Calculated properties

monoclinic Al3In2Sc2N7 (Cm)
functional: LDA
calculated minimum direct energy gap: 2.101 eV

NaCaSb (F-43m)
functional: HSE
calculated minimum direct energy gap: 2.455 eV
median optical transition energy: 4.351 eV